We ran PBE on TiCr$_2$Ge$_6$ (C222, No. 21) and found that its magnetic moment is 0.2 Bohr magnetons per atom. We ran r2SCAN on SrAgMnAs2 (I-4m2) and found that its magnetic moment is 0.8 Bohr magnetons per atom. When MnFe$_2$Co$_4$Ni$_5$ (Pmmm, No. 47) (+2.4% [001] uniaxial strain) is calculated with LDA, the magnetic moment is 1.3 Bohr magnetons per atom. We ran r2SCAN on La$_2$RuAlO$_6$ (P4/mmm, No. 123) and found that its magnetic moment is 0.1 Bohr magnetons per atom. We ran WC on PbRuO$_3$ (R3m, No. 160) (remark: not the ground state) and found that its magnetic moment is 0.3 Bohr magnetons per atom. We ran LDA on NiMnV2O7 (C2) and found that its magnetic moment is 0.6 Bohr magnetons per atom. When unstrained MnFe2Al (L2_1, Fm-3m) is measured, the saturation moment per atom is 0.395 μB. When L21 MnFe$_2$Al (+2.4% [110] uniaxial strain) is calculated with LDA (remark: not the ground state), the magnetic moment is 0.5 Bohr magnetons per atom. When BiCoO2S (Pmm2) (at 4.5 GPa) is calculated with HSE06, the magnetic moment is 0.0 Bohr magnetons per atom.